First-principles data

At the mBJ level, CdZn4S4Se in R3m shows a hole mass (harmonic mean over directions) of 0.561 m_e.